Calculated properties

* a free-standing (001) film of 6 cation layers cut from polar orthorhombic (Pca21) HfO2, polar axis c, 1×2 cell, with 2 × (OH⁻ added on the positive face and H⁺ added on the negative face), doped with 1 Ce for Hf per 52 Å² cell, dopants in the middle layers: one-shot HSE06 on r2SCAN+rVV10 orbitals and geometries (remark: not checked against measurements; includes a lasting rearrangement of the host) solution energy (taking up fluorite CeO2 and giving off monoclinic HfO2) 0.383 eV per Ce